First-principles data

Crystal; System; Functional; Remark; Result
amorphous indium-gallium oxide (1:2 In:Ga); "O atom (bonded to 3 Ga; 2.72 Å from the defect) at interstitial H (charge -1; as a hydroxyl; nearest metals Ga at 2.4 Å, Ga at 2.4 Å, Ga at 2.5 Å, Ga at 2.7 Å and In at 2.9 Å)"; LAK on r²SCAN geometries; "such values missed their lab check; a learned potential made the glass; metals trap two of the electrons, and in HSE06 such forms are almost never as stable as charge +1; includes a lasting rearrangement of the glass"; ¹⁷O NMR quadrupolar coupling parameter C_Q 5.79 MHz
amorphous In-Ga-Zn-O (In:Ga:Zn = 1:4:1); "O atom (bonded to 1 In, 2 Ga and 1 Zn; 3.91 Å from the defect) at an O vacancy holding two H (charge 0; as two H on metals; the missing O was bonded to 1 In, 1 Ga and 1 Zn; nearest metals Ga at 1.7 Å, Zn at 2.1 Å, In at 2.3 Å, Ga at 3.3 Å and Ga at 3.7 Å)"; HSE06 on r²SCAN geometries; "such values missed their lab check; a learned potential made the glass"; ¹⁷O NMR quadrupolar coupling parameter C_Q 4.00 MHz
amorphous indium-gallium oxide (1:5 In:Ga); "O atom (bonded to 3 Ga; 2.71 Å from the defect) at an O vacancy (charge 0; the missing O was bonded to 3 Ga; nearest metals Ga at 1.7 Å, Ga at 2.2 Å, Ga at 2.2 Å, Ga at 3.4 Å and Ga at 3.5 Å)"; r2SCAN; "such values missed their lab check; a learned potential made the glass; includes a lasting rearrangement of the glass"; "¹⁷O NMR quadrupolar coupling parameter C_Q 5.45 MHz; asymmetry parameter of the nuclear quadrupole interaction 0.42"
amorphous indium-zinc oxide (1:2 In:Zn); "O atom (bonded to 1 In and 3 Zn; 3.50 Å from the defect) at an O vacancy holding one H (charge -1; as H on metal; the missing O was bonded to 4 Zn; nearest metals Zn at 1.6 Å, Zn at 1.6 Å, Zn at 1.8 Å, Zn at 2.1 Å and Zn at 3.3 Å)"; r2SCAN; "such values missed their lab check; a learned potential made the glass; it may ionize in a larger cell; metals trap two of the electrons, and in HSE06 such forms are almost never as stable as charge +1"; "¹⁷O NMR quadrupolar coupling parameter C_Q 1.48 MHz; asymmetry parameter of the nuclear quadrupole interaction 0.82"
amorphous In-Ga-Zn oxide (In:Ga:Zn = 1:3:6); "O atom (bonded to 1 Ga and 3 Zn; 2.96 Å from the defect) at interstitial H (charge -1; as H on metal; nearest metals Zn at 1.6 Å, In at 2.2 Å, Zn at 2.6 Å, Ga at 2.7 Å and Ga at 3.1 Å)"; LAK on r²SCAN geometries; "such values missed their lab check; a learned potential made the glass; usually not the lowest form at this charge; includes a lasting rearrangement of the glass"; ¹⁷O NMR quadrupolar coupling parameter C_Q 2.87 MHz
amorphous Ga2O3; O atom (bonded to 3 Ga at 1.84 to 1.98 Å) (the higher in coupling of 2 such), defect-free, quenched sample 5; LAK on r²SCAN geometries; "such values missed their lab check; a learned potential made the glass"; ¹⁷O NMR quadrupolar coupling parameter C_Q 6.47 MHz
a-InGaZnO4 (cooling rate 3 K/ps); "O atom (bonded to 1 In, 1 Ga and 2 Zn; 2.79 Å from the defect) at an O vacancy holding one H (charge -1; as H on metal; the missing O was bonded to 1 In, 1 Ga and 1 Zn; nearest metals Zn at 1.7 Å, In at 2.0 Å, Ga at 2.6 Å, Ga at 3.4 Å and Ga at 3.6 Å)"; HSE06 on r²SCAN geometries; "such values missed their lab check; a learned potential made the glass; metals trap two of the electrons, and in HSE06 such forms are almost never as stable as charge +1"; ¹⁷O NMR quadrupolar coupling parameter C_Q 1.65 MHz
amorphous In-Ga-Zn-O (In:Ga:Zn = 4:1:1); "O atom (bonded to 2 In and 1 Zn; 3.27 Å from the defect) at an O vacancy (charge +2; the missing O was bonded to 3 In; nearest metals In at 2.3 Å, In at 2.5 Å, In at 2.8 Å, In at 3.0 Å and In at 3.1 Å)"; LAK on r²SCAN geometries; "such values missed their lab check; a learned potential made the glass"; ¹⁷O NMR quadrupolar coupling parameter C_Q 3.96 MHz